Computed values

r²SCAN gives EuAu4Cd2 (I4/mmm) a net moment of 1.01 μB/atom.